Compound & Symmetry & Method & G [GPa] & Young's modulus of elasticity [GPa] \\
\hline
La3Fe2CrO9 & I212121 & r2SCAN+U & 78 & 205 \\